CH₃I* → CH₃* + I* on θ-CuAl₂(101) (Al/Cu-terminated) | harmonic transition-state theory on r2SCAN+rVV10//rev-vdW-DF2 (remark: the same calculation in rev-vdW-DF2 missed its lab check on barriers) | 200 °C forward rate constant, log10(k/s⁻¹) 6.5 | 300 °C forward rate constant, log10(k/s⁻¹) 7.5 | 400 °C forward rate constant, log10(k/s⁻¹) 8.2 | common logarithm of the rate constant of the back reaction in s⁻¹ per site, at 300 °C and unit coverages -10.3 | log10 of the reactive sticking probability at 300 °C -3.8
SiHCl₃* → SiCl₃* + H* over Si-terminated tetragonal MoSi₂(112) in the presence of 8.1 CO per nm², surface cell area 1.24 nm² | harmonic transition-state theory on rev-vdW-DF2 (remark: this method missed its lab check on clean surfaces' barriers; the surface itself rearranges; the layer rearranges into a lower form than its reference; an adsorbed state may be short-lived; the layer has a lower arrangement that the search missed; counts from the reactant's rearranged layer; the top may be too high, as its layer is in a higher form than the reactant's; may include a further rebuilding of the surface; only an estimate, as no saddle converged; may be too fast, as any rise to the separated fragments isn't counted) | 200 °C forward rate constant, log10(k/s⁻¹) 5.3 | 300 °C forward rate constant, log10(k/s⁻¹) 6.4 | 400 °C forward rate constant, log10(k/s⁻¹) 7.2
Co(CH₃C(O)CHC(CH₂)O)(acac)2(ads) → Co(acac)2(ads) + CH₃C(O)CHC(CH₂)O(ads) on Co(0001), acac: acetylacetonate | harmonic transition-state theory on optB88-vdW//rev-vdW-DF2 (remark: the same calculation in rev-vdW-DF2 missed its lab check on barriers; close to its periodic image, so may depend on the cell's size; only an estimate, as no saddle converged) | 200 °C forward rate constant, log10(k/s⁻¹) -1.8 | 300 °C forward rate constant, log10(k/s⁻¹) 0.4 | 400 °C forward rate constant, log10(k/s⁻¹) 2.0 | common logarithm of the rate constant of the back reaction in s⁻¹ per site, at 300 °C and unit coverages -0.5
reaction Ru(cymene)(tmm)* → Ru(tmm)* + cymene* on Ru(0001) precovered with 10.1 H per nm², 1.59 nm² cell, cymene: p-cymene, tmm: trimethylenemethane | harmonic transition-state theory on r2SCAN+rVV10//rev-vdW-DF2 (remark: the same calculation in rev-vdW-DF2 missed its lab check on clean surfaces' barriers; the search may have missed a lower arrangement of the layer; DFT didn't follow the whole path; may be too fast, as any rise to the separated fragments isn't counted) | 200 °C forward rate constant, log10(k/s⁻¹) 3.1 | 300 °C forward rate constant, log10(k/s⁻¹) 4.9 | 400 °C forward rate constant, log10(k/s⁻¹) 6.1
the reaction Si2Cl6* → 2 SiCl3* on Ni/Si-terminated NiSi(010) (axes b < a < c) | harmonic transition-state theory on rev-vdW-DF2 (remark: this method missed its lab check on barriers; a lower path, on which other bonds change too, may exist; DFT didn't follow the whole path) | 200 °C forward rate constant, log10(k/s⁻¹) 9.5 | 300 °C forward rate constant, log10(k/s⁻¹) 10.0 | 400 °C forward rate constant, log10(k/s⁻¹) 10.3 | common logarithm of the rate constant of the back reaction in s⁻¹ per site, at 300 °C and unit coverages -4.5 | log10 of the reactive sticking probability at 300 °C -2.7
cyclo[CCHCHCHCH]* → cyclo[CCCHCHCH]* + H* on the Al-terminated D0_23-ZrAl₃(110) surface | harmonic transition-state theory on r2SCAN+rVV10//rev-vdW-DF2 (remark: the same calculation in rev-vdW-DF2 missed its lab check on barriers) | 200 °C forward rate constant, log10(k/s⁻¹) 4.2 | 300 °C forward rate constant, log10(k/s⁻¹) 5.6 | 400 °C forward rate constant, log10(k/s⁻¹) 6.7 | common logarithm of the rate constant of the back reaction in s⁻¹ per site, at 300 °C and unit coverages 4.7
cleavage of CH₃CCHC(CH₃)O* into CH₃C(O)CHCCH₂* and H* on Al/Cu-terminated η2-CuAl(001) (setting with b shortest and a longest) | harmonic transition-state theory on rev-vdW-DF2 (remark: this method missed its lab check on barriers) | 200 °C forward rate constant, log10(k/s⁻¹) 7.4 | 300 °C forward rate constant, log10(k/s⁻¹) 8.4 | 400 °C forward rate constant, log10(k/s⁻¹) 9.1 | common logarithm of the rate constant of the back reaction in s⁻¹ per site, at 300 °C and unit coverages 7.9
reaction Ru(Me-amd)2(CO)2* → Ru(Me-amd)2(CO)* + CO* on Al-terminated RuAl(100) precovered with 13.6 H per nm², 1.61 nm² cell, Me-amd: N,N'-dimethylacetamidinate | harmonic transition-state theory on r2SCAN+rVV10//rev-vdW-DF2 (remark: the same calculation in rev-vdW-DF2 missed its lab check on clean surfaces' barriers; the barrier may be far too high, as the path may not begin at the reactant's lowest pose; the saddle is mainly another motion than the bond's breaking; may be too fast, as any rise to the separated fragments isn't counted) | 200 °C forward rate constant, log10(k/s⁻¹) -1.0 | 300 °C forward rate constant, log10(k/s⁻¹) 1.4 | 400 °C forward rate constant, log10(k/s⁻¹) 3.1 | log10 of the reactive sticking coefficient at 300 °C, neglecting site blocking by the layer 0.0
CH₃CH₂OH* → CH₃CHOH* + H* on Mo(110) precovered with 5.3 I/nm², surface cell area 1.12 nm² | harmonic transition-state theory on rev-vdW-DF2 (remark: this method missed its lab check on clean surfaces' barriers; the layer rearranges into a higher form than its reference, and a lower one may exist; the barrier may be too high, as the path starts above the reactants' lowest state) | 200 °C forward rate constant, log10(k/s⁻¹) 2.9 | 300 °C forward rate constant, log10(k/s⁻¹) 4.5 | 400 °C forward rate constant, log10(k/s⁻¹) 5.7 | common logarithm of the rate constant of the back reaction in s⁻¹ per site, at 300 °C and unit coverages 7.5
the reaction Al(CH3)Cl2* → Al(CH3)Cl* + Cl* on Al-terminated NiAl(100) | harmonic transition-state theory on r2SCAN+rVV10//rev-vdW-DF2 (remark: the same calculation in rev-vdW-DF2 missed its lab check on barriers) | 200 °C forward rate constant, log10(k/s⁻¹) 9.8 | 300 °C forward rate constant, log10(k/s⁻¹) 10.4 | 400 °C forward rate constant, log10(k/s⁻¹) 10.8 | common logarithm of the rate constant of the back reaction in s⁻¹ per site, at 300 °C and unit coverages 10.5 | log10 of the reactive sticking probability at 300 °C 0.0
reaction H2* → 2 H* on Si-terminated PtSi(011) (axes b < a < c) precovered with 15.8 Si per nm², surface cell area 1.58 nm² | harmonic transition-state theory on rev-vdW-DF2 (remark: this method missed its lab check on clean surfaces' barriers; the search may have missed a lower arrangement of the layer) | 200 °C forward rate constant, log10(k/s⁻¹) 2.7 | 300 °C forward rate constant, log10(k/s⁻¹) 3.8 | 400 °C forward rate constant, log10(k/s⁻¹) 4.6 | log10 of the reactive sticking probability at 300 °C -7.2
reaction AlCpCl* → AlCl* + (Cp)* on Al/Rh-terminated RhAl(110) | harmonic transition-state theory on rev-vdW-DF2 (remark: this method missed its lab check on barriers; an adsorbate's ring lies on the surface, and has nearly left its metal) | 200 °C forward rate constant, log10(k/s⁻¹) 10.4 | 300 °C forward rate constant, log10(k/s⁻¹) 11.0 | 400 °C forward rate constant, log10(k/s⁻¹) 11.3
reaction Hf(N(CH3)2)CpN* + H* → HfCpN* + HN(CH3)2* on Hf/N-terminated HfN(100) | harmonic transition-state theory on r2SCAN+rVV10//rev-vdW-DF2 (remark: the same calculation in rev-vdW-DF2 missed its lab check on barriers; the saddle is only one stage's, and another may be higher; DFT didn't follow the whole path) | log10(k_f/s⁻¹) at 200 °C, per site at unit coverages -12.6 | log10(k_f/s⁻¹) at 300 °C, per site at unit coverages -7.9 | log10(k_f/s⁻¹) at 400 °C, per site at unit coverages -4.6 | common logarithm of the rate constant of the back reaction in s⁻¹ per site, at 300 °C and unit coverages 7.1
cyclo[C(CH₃)CH(O)CHCHCH]* → (MeCp)* + O* on the Ir(100) surface | harmonic transition-state theory on RPBE//rev-vdW-DF2 | 200 °C forward rate constant, log10(k/s⁻¹) 6.8 | 300 °C forward rate constant, log10(k/s⁻¹) 8.0 | 400 °C forward rate constant, log10(k/s⁻¹) 8.8 | common logarithm of the rate constant of the back reaction in s⁻¹ per site, at 300 °C and unit coverages -0.5
surface reaction AlCl₃(ads) + NiCl₂(ads) → AlCl₄(ads) + NiCl(ads) on Al-terminated Ni₂Al₃(10-11) | harmonic transition-state theory on rev-vdW-DF2 (remark: this method missed its lab check on barriers) | log10(k_f/s⁻¹) at 200 °C, per site at unit coverages 0.7 | log10(k_f/s⁻¹) at 300 °C, per site at unit coverages 2.7 | log10(k_f/s⁻¹) at 400 °C, per site at unit coverages 4.1 | common logarithm of the rate constant of the back reaction in s⁻¹ per site, at 300 °C and unit coverages 7.4
adsorbed HI splitting into H* and I* on the Co/Si-terminated CoSi (100) facet precovered with 6.0 I per nm², surface cell area 1.17 nm² | harmonic transition-state theory on RPBE//rev-vdW-DF2 (remark: the reactant is unbound in this method, so this means little) | 200 °C forward rate constant, log10(k/s⁻¹) 1.1 | 300 °C forward rate constant, log10(k/s⁻¹) 3.1 | 400 °C forward rate constant, log10(k/s⁻¹) 4.5